| formula | space group | method | theoretical density [g/cc] | energy relative to the most stable decomposition products [meV per atom] | cohesive energy of the solid [eV per atom] |
|---|---|---|---|---|---|
| NbBe8Sn3Si4As16 | I-4 | r2SCAN | 4.63 | 81 | 3.69 |